Simulation summary

With ωB97M-V/SMD//B3LYP-D4 with no outer waters, we obtain for the aqueous conversion of [Ru(C2H7NO)2(H2O)2]³⁺ (octahedral, doublet, ligand bound by 2 alcohol OH and 2 amine N, protonated at coordinated alcohol O ×2) to [Ru(C2H7NO)2(H2O)4]³⁺ (octahedral, doublet, ligand bound by 2 amine N, protonated at alcohol O ×2) (balanced by liquid water; ligand, in any protonation state: ethanolamine) (remark: not checked against measurements) a ΔG°(25 °C) of 42.7 kJ mol⁻¹.
Calculations on the aqueous conversion of [TiO(CH4N2O)(OH)2(H2O)2] (distorted octahedral, singlet, ligand bound by 1 carbonyl O) to [Ti(CH4N2O)(OH)4] (trigonal bipyramidal, singlet, ligand bound by 1 carbonyl O) (balanced by liquid water; ligand, in any protonation state: urea) with PBE0-D3(BJ)/SMD//B3LYP-D4 with no outer waters (remark: not checked against measurements) yield a ΔG°(25 °C) of -18.6 kJ mol⁻¹.
With ωB97M-V/SMD//B3LYP-D4 with no outer waters, we obtain for the aqueous conversion of [TiO(C3H2O4)(H2O)3] (distorted octahedral, singlet, ligand bound by 2 carboxyl O) to [Ti(C3H2O4)(OH)2(H2O)2] (octahedral, singlet, ligand bound by 2 carboxyl O) (balanced by liquid water; ligand, in any protonation state: malonate) (remark: not checked against measurements) a ΔG°(25 °C) of -3.7 kJ mol⁻¹.
With LC-ωPBE-D3(BJ)/SMD//B3LYP-D4 with no outer waters, we obtain for the aqueous conversion of [Ce(C2O4)(H2O)6]²⁺ (square antiprismatic, singlet, ligand bound by 2 carboxyl O) to [Ce(C2HO4)(OH)(H2O)6]²⁺ (tricapped trigonal prismatic, singlet, ligand bound by 2 carboxyl O, protonated at carboxyl O) (balanced by liquid water; ligand, in any protonation state: oxalate) (remark: not checked against measurements) a ΔG°(25 °C) of 21.1 kJ mol⁻¹.
Calculations on the aqueous conversion of [Fe(C2H6O7P2)(H2O)4] (octahedral, quintet, ligand bound by 2 phosphoryl O, protonated at alcohol O and phosphoryl O ×2) to [Fe(C2H6O7P2)(H2O)5] (octahedral, quintet, ligand bound by 1 phosphoryl O, protonated at alcohol O and phosphoryl O ×2) (balanced by liquid water; ligand, in any protonation state: 1-hydroxyethane-1,1-diphosphonate) with ωB97M-V/SMD//B3LYP-D4 with no outer waters (remark: not checked against measurements) yield a ΔG°(25 °C) of 21.4 kJ mol⁻¹.
Calculations on the aqueous conversion of [Zr(O2)(H2O)6]²⁺ (distorted dodecahedral, singlet, ligand bound by 2 O) to [Zr(HO2)(OH)(H2O)5]²⁺ (dodecahedral, singlet, ligand bound by 1 O and 1 OH, protonated at coordinated O) (balanced by liquid water; ligand, in any protonation state: peroxide) with ωB97M-V/SMD//B3LYP-D4 with no outer waters (remark: not checked against measurements) yield a ΔG°(25 °C) of 7.2 kJ mol⁻¹.
With PBE0-D3(BJ)/SMD//B3LYP-D4 with no outer waters, we obtain for the aqueous conversion of [Cu(HO2)(OH)(H2O)3] (square pyramidal, doublet, ligand bound by 1 O, protonated at O) to [Cu(HO2)(OH)(H2O)2] (square planar, doublet, ligand bound by 1 O, protonated at O) (balanced by liquid water; ligand, in any protonation state: peroxide) (remark: not checked against measurements) a ΔG°(25 °C) of -2.5 kJ mol⁻¹.
Calculations on the aqueous conversion of [SnCl(H2O)5]³⁺ (octahedral, singlet) to [SnCl(H2O)6]³⁺ (pentagonal bipyramidal, singlet) (mass-balanced with liquid-phase water) with ωB97M-V/SMD//B3LYP-D4 with 12 explicit outer waters and a learned potential's vibrations (remark: not checked against measurements; unsure by about 10 kJ/mol) yield a ΔG°(25 °C) of 12.0 kJ mol⁻¹.
Calculations on the aqueous conversion of [Hf(SO4)2(H2O)4] (dodecahedral, singlet, ligand bound by 4 sulfuryl O) to [Hf(SO4)2(H2O)6] (square antiprismatic, singlet, ligand bound by 2 sulfuryl O) (balanced by liquid water; ligand, in any protonation state: sulfate) with LC-ωPBE-D3(BJ)/SMD//B3LYP-D4 with no outer waters (remark: not checked against measurements) yield a ΔG°(25 °C) of 26.5 kJ mol⁻¹.
Calculations on the aqueous conversion of [LaCl2(H2O)7]⁺ (capped square antiprismatic, singlet) to [LaCl2(H2O)6]⁺ (dodecahedral, singlet) (mass-balanced with liquid-phase water) with LC-ωPBE-D3(BJ)/SMD//B3LYP-D4 with no outer waters (remark: not checked against measurements) yield a ΔG°(25 °C) of -5.6 kJ mol⁻¹.
Calculations on the aqueous conversion of [Bi(NH3)6(H2O)]³⁺ (capped octahedral, singlet) to [Bi(NH3)6]³⁺ (octahedral, singlet) (balanced by liquid water) with LC-ωPBE-D3(BJ)/SMD//B3LYP-D4 with no outer waters (remark: not checked against measurements) yield a ΔG°(25 °C) of -3.4 kJ mol⁻¹.
Calculations on the aqueous conversion of [YCl(OH)(H2O)6]⁺ (dodecahedral, singlet) to [YCl(OH)(H2O)5]⁺ (pentagonal bipyramidal, singlet) (mass-balanced with liquid-phase water) with LC-ωPBE-D3(BJ)/SMD//B3LYP-D4 with no outer waters (remark: not checked against measurements) yield a ΔG°(25 °C) of -1.4 kJ mol⁻¹.